Eu₂MgZn (#225); DFT (PBE); energy of formation: -0.18 eV/atom
LuAl(BO3)2 (R-3); DFT (PBE); energy of formation: -2.87 eV/atom
PbPd₃O₆ (#65); r2SCAN meta-GGA; energy of formation: -0.68 eV/atom
CsCoO₂ (#33); r2SCAN+U; energy of formation: -1.38 eV/atom
ZrNF (zirconium nitride fluoride) (#14); r2SCAN meta-GGA; energy of formation: -2.84 eV/atom
TlBiCd3Te5 (R3m); r2SCAN+rVV10; energy of formation: -0.41 eV/atom
tavorite lithium iron fluorosulfate; r2SCAN+U; energy of formation: -2.02 eV/atom
CoTa6C3S6 (C2/m); r2SCAN meta-GGA; energy of formation: -0.99 eV/atom
K₃Fe₅S₉ (#164); r2SCAN+rVV10; energy of formation: -0.76 eV/atom
BaSrZrO₄ (#12); r2SCAN meta-GGA; energy of formation: -3.38 eV/atom
NaNi₃O₆ (#12); r2SCAN meta-GGA; energy of formation: -1.08 eV/atom
Cs₂AgBr₄ (#65), nonmagnetic calculation; HSEsol; energy of formation: -1.26 eV/atom
BeCO3 (C2221); r2SCAN meta-GGA; energy of formation: -1.95 eV/atom; vs expt.: BeCO3 (phase not stated): formation enthalpy = -1025.1 kJ/mol (298.15 K)
Cs2O (I41/amd); DFT (PBEsol); energy of formation: -0.98 eV/atom; vs expt.: Cs2O (R-3m): formation enthalpy = -82.1 kcal/mol (298 K)
tetragonal pentavanadium trisilicide; DFT (PBE); energy of formation: -0.59 eV/atom; vs expt.: formation enthalpy = -94 kcal/mol, or -0.51 eV/atom (298 K)
BaFe₂P₄ (#139); r2SCAN meta-GGA; energy of formation: -0.57 eV/atom
CaSb₂O₆ (calcium metaantimonate) (#136); DFT (PBE); energy of formation: -1.73 eV/atom
AlP₃O₉ (aluminum metaphosphate) (#148); r2SCAN+rVV10; energy of formation: -2.55 eV/atom
CaAuSb (#186); DFT (PBE); energy of formation: -0.82 eV/atom
AlF₃ (aluminum fluoride) (#65); HSE06 hybrid DFT; energy of formation: -3.69 eV/atom; vs expt.: AlF3 (hexagonal, R-3c): formation enthalpy = -1510.4 kJ/mol (298 K)
cubic Rb2TiF6 (Fm-3m); r2SCAN meta-GGA; energy of formation: -3.52 eV/atom
Cs₆AsBr₂Cl (#14); r2SCAN+rVV10; energy of formation: -1.38 eV/atom
Co₃Si₄O₁₂ (#5); r2SCAN+U; energy of formation: -2.33 eV/atom
Sc₆WO₁₂ (#148); r2SCAN meta-GGA; energy of formation: -3.56 eV/atom; vs expt.: formation enthalpy = -6577.2 kJ/mol